Simulation summary

Compound  Symmetry  Case  Method  Number of surviving Al vacancies  Number of surviving Sb vacancies  Number of surviving interstitials, off-site atoms and antisites  Like-atom replacement count  Final displacement of the primary knock-on atom [Å]
cubic AlSb (aluminum antimonide)  F-43m  struck Al lattice atom, one simulation of a primary knock-on atom with 4 bonds to antimony, 0 K cell of 144 atoms, launched with 13.1 eV roughly 3° off [111] and 3° from head-on toward a bonded neighbor, launch line passing 0.1 Å from the antimony atom 2.7 Å ahead  r²SCAN molecular dynamics  1  0.00  1  0.00  5.2